Mo$_{2}$NaO$_{5}$(100) slab (No. 12)
functional: PET-MAD, on structures that it relaxed and DFT didn't
remark: on (100), next to Na and O
barrier to splitting gaseous H2 by a learned potential, which relaxed the structures: 1.35 eV
transition-state energy for splitting H2 by a learned potential, which relaxed the structures: 1.35 eV

La3Al8C8 (P-3m1), (0001) surface
functional: r2SCAN meta-GGA
work function: 2.26 eV

Mg4Sc5In3S16 (P1)
functional: r2SCAN+rVV10
calculated band gap: 1.27 eV

Al$_{2}$In$_{2}$Pd$_{7}$Ni(001) slab (No. 6), NM calculation
functional: r2SCAN+rVV10
surface energy: 1.73 J/m²

Al$_{3}$CdLiAs$_{4}$ (No. 215)
functional: r2SCAN+rVV10
shear modulus: 37 GPa
Young's modulus: 94 GPa

RuNdSi (No. 129)
functional: r2SCAN+rVV10
density: 7.44 g/cm³
energy above competing phases: -29 meV/atom
states at Fermi level: 0.68 per eV per atom

Os$_{4}$Ac$_{3}$Ge$_{13}$ (No. 119)
functional: r2SCAN meta-GGA
formation energy: -0.24 eV per atom

WTaB (No. 156)
functional: r2SCAN meta-GGA
density: 15.22 g/cm³
cohesive energy: 7.71 eV/atom
states at Fermi level: 0.23 per eV per atom

ordered Hf$_{0.75}$Zr$_{0.25}$O$_{2}$ (No. 121)
functional: TASK
calculated excess of the least direct gap over the band gap in TASK: 0.02 eV

BiZn$_{2}$CuNi$_{2}$ (No. 129)
functional: r2SCAN meta-GGA
density: 9.28 g/cm³
energy above competing phases: 102 meV/atom
cohesive energy: 3.12 eV/atom
states at Fermi level: 0.32 per eV per atom

(NH$_{4}$)$_{2}$Cd(NH$_{3}$)$_{2}$(C$_{2}$O$_{4}$)Cl$_{2}$ (No. 2)
functional: r2SCAN+rVV10
hole self-trapping energy: 1.37 eV
depth of the self-trapped hole's level: 3.36 eV

ordered Mg$_{0.5}$Zn$_{0.5}$Te(112) slab (No. 115)
functional: r2SCAN meta-GGA
ionization energy: 5.75 eV

TaGaAgLaO$_{6}$ (No. 4)
functional: r2SCAN meta-GGA
magnetic moment: 0.00 μB per atom

AsBr₂Ca₂Rb (No. 164)
functional: r2SCAN+rVV10
magnetic moment: 0.00 μB per atom

SnTe$_{2}$(01$\bar{1}$1) slab (No. 164)
functional: r2SCAN meta-GGA
surface energy: 0.20 J/m²

LiZn6Al17Te32 (P2)
functional: HSE06 hybrid DFT
volume: 31.1 Å³ per atom

BiTaO5 (Cc)
functional: r2SCAN meta-GGA
formation energy: -1.92 eV per atom

AuMn$_{2}$Te$_{6}$(010) slab (No. 61), slab: large
functional: RPBE
adsorption energy of H by RPBE: 0.58 eV
adsorption energy of CO by RPBE: -0.55 eV
adsorption energy of H less that of CO by RPBE: 1.13 eV

Cs$_{2}$SH$_{2}$Se (No. 83)
functional: HSE06 hybrid DFT
calculated least direct gap: 4.23 eV
calculated band gap with spin-orbit coupling: 4.16 eV

Y$_{2}$CO(001) slab (No. 141)
functional: r2SCAN meta-GGA
surface energy: 1.08 J/m²

Zn$_{16}$O$_{19}$H$_{15}$F$_{13}$ (No. 1)
functional: r2SCAN meta-GGA
hole self-trapping energy: 1.42 eV
depth of the self-trapped hole's level: 2.98 eV

Li2MgHfO4 (P2/c)
functional: r2SCAN meta-GGA
volume: 9.9 Å³ per atom

Ba4Sr2Mg2MnZrMo2O18 (Immm)
functional: r2SCAN+U
largest atomic moment: 2.62 μB
magnetisation: 0.00 T
lead of parallel spins over the best other order: -3 meV per magnetic atom

Rb$_{15}$GaBF$_{4}$Br$_{12}$Cl$_{3}$ (No. 160)
functional: r2SCAN+rVV10
bulk modulus: 16 GPa